Sc<sub>2</sub>SnO<sub>5</sub> [Cmcm], (100) face | r2SCAN | surface energy: 1.04 J/m2
CaMgGeO<sub>4</sub> [Pnma], (121) face | r2SCAN (remark: perhaps lowered by a distortion) | surface energy: 1.22 J/m2
SrCu4Sn2 [I4/mcm], (110) surface | r2SCAN | surface energy: 0.95 J/m2
LiMgPtSb [F-43m], (111) face | r2SCAN+rVV10 | surface energy: 0.76 J/m2
CaFe2O4 [Pnma], (201) surface | r2SCAN+U+rVV10 | surface energy: 1.62 J/m2
ScInN2 [Pna21], (110) surface | r2SCAN | surface energy: 1.59 J/m2
CeZn<sub>2</sub>Al<sub>2</sub> [I4/mmm], (110) face | r2SCAN | surface energy: 1.44 J/m2
Sr2CuO2Cl [R-3m], (10-17) surface | r2SCAN+rVV10 | surface energy: 0.73 J/m2
Ta3Fe3AlSi5 [Immm], (103) surface | r2SCAN | surface energy: 2.15 J/m2
CaLaCo<sub>4</sub>Ge<sub>4</sub> [P4/mmm], (001) face | r2SCAN | surface energy: 1.09 J/m2
TlLa12Ag3Ge4S28 [P3], (10-12) surface | r2SCAN (remark: perhaps lowered by a distortion) | surface energy: 0.63 J/m2
CsCl-type TiRe, (310) face | r2SCAN | surface energy: 3.03 J/m2
InHf<sub>3</sub>N<sub>2</sub> [P6<sub>3</sub>/mmc], (10-10) face | r2SCAN | surface energy: 1.67 J/m2
Ti<sub>2</sub>CuGa [P4/mmm], (211) face | PBEsol | surface energy: 2.07 J/m2
PdInSb [F-43m], (331) face | r2SCAN | surface energy: 0.66 J/m2
NiCu<sub>2</sub> [P-3m1], (10-10) face | r2SCAN | surface energy: 2.05 J/m2
ZrTi3 [P63/mmc], (10-12) surface | PBEsol (remark: perhaps lowered by a distortion) | surface energy: 2.03 J/m2
Hf<sub>2</sub>GaC [P6<sub>3</sub>/mmc], (10-11) face | r2SCAN | surface energy: 2.20 J/m2
La<sub>6</sub>CoPb<sub>2</sub> [Amm2], (031) face | r2SCAN | surface energy: 0.77 J/m2
Ti2NbGe2 [P4/mbm], (211) surface | r2SCAN | surface energy: 1.87 J/m2
TaFe [R-3m], (0001) surface | r2SCAN | surface energy: 2.82 J/m2
Nd<sub>7</sub>DySe<sub>8</sub> [Fm-3m], (100) face | r2SCAN+rVV10 | surface energy: 0.75 J/m2
PtAs [P-3m1], (0001) face | r2SCAN | surface energy: 0.53 J/m2
Fe<sub>2</sub>CoB<sub>2</sub> [P4/mbm], (201) face | r2SCAN | surface energy: 2.51 J/m2